Calculated properties

Crystal  Symmetry  System  Functional  Remark  Electron affinity [eV]  observed
t-ZrO2  -  (101) facet, film 11.8 angstroms in thickness  DFT (LDA)  -  3.56  ZrO2 (phase not stated): electron affinity 2.4 eV
MgCaO2  #166  (10-10) facet, film 5.5 angstroms in thickness  PBE+D3(BJ)  -  2.30  -
ordered GaTe0.5S0.5  -  ultrathin sheet  DFT (LDA)  doubtful  4.58  -
ordered Ga0.5Al0.5N  #156  (11-20) facet, film 7.9 angstroms in thickness  PBE+D3  -  3.53  -
rutile MnF2  P42/mnm  (001) surface, 6.6 Å film  DFT-PBEsol  not the ground state  2.98  -
NaCl-type SnTe  -  (001) facet, film 12.8 angstroms in thickness  SCAN  -  3.67  SnTe (cubic, Fm-3m): electron affinity 4.5 eV (298 K)
ordered Mg0.5Cd0.5Te  #160  (11-20) facet, film 9.3 angstroms in thickness  DFT-PBE  -  3.74  -
NaLiAl2O4  #12  (010) facet, film 7.1 angstroms in thickness  PBE+D2  -  2.13  -
ordered Mg0.25Cd0.75O  #38  (010) facet, film 8.6 angstroms in thickness  DFT (LDA)  -  4.96  -
CaH2O2  #164  ultrathin sheet, 2-layer  r²SCAN+D3(BJ)  -  0.69  -
CaCdGeP2  #186  (11-20) facet, film 5.9 angstroms in thickness  DFT-PBE  -  4.59  -
ScInO3  #148  (0001) facet, film 9.5 angstroms in thickness  DFT (LDA)  -  3.73  -
ordered Sn0.25Si0.75  #160  (11-20) facet, 6.1 Å thick hydrogen-passivated film  DFT-PBEsol  -  3.41  -
Sn3Se4S2  -  ultrathin sheet  HSE03  -  5.05  -
ordered Ga0.8Al0.2Sb  #44  (100) facet, film 8.7 angstroms in thickness  hybrid DFT (HSE06)  -  3.73  -
ordered Cd0.5Zn0.5Te  #156  (11-20) facet, film 6.6 angstroms in thickness  DFT (r2SCAN)  -  3.39  -
GaSe  -  sheet  PBE+D3  -  3.76  -
LaAgO2  P63/mmc  (11-20) surface, 3.8 Å film  DFT-PBE  -  1.99  -
3R-WS2  R3m  sheet, 1 layer  PBE0  -  3.39  -
GaTaO4  #141  (110) facet, film 4.5 angstroms in thickness  r²SCAN+D3(BJ)+SOC  -  5.24  -
t-HfO2  -  (100) facet, film 7.2 angstroms in thickness  revPBE  -  1.82  HfO2 (phase not stated): electron affinity 2.7 eV
InGa2N3  #8  (010) facet, film 10.0 angstroms in thickness  PBE+D3(BJ)  -  4.27  -
LaYO3  P3m1  (11-20) surface, 7.6 Å film  MS2  -  1.12  -
SrCaGe  Pnma  (001) surface, 13.8 Å film  DFT-PBE  -  2.41  -